Calculated properties

[PBE+U] Cr₂Dy₂O₇ (I4₁/a): energy of formation = -3.0 eV per atom
[DFT-LDA] As₂B₃GaSb₂ (P3m1), pressure: 12 GPa: density of states within about 0.2 eV of the Fermi level = 0.069 states/eV per atom
[LDA (VWN)] Co₅CuNi₂ (P3m1), constrained to the Co₅Ag₂Cu lattice: calculated band gap = 0.0 eV
[GGA-PBEsol] Co₈NbTi₂W (Pmm2), (010) in-plane biaxial strain of +2% (remark: doubtful): energy relative to the unstrained cell = 12.24 meV/atom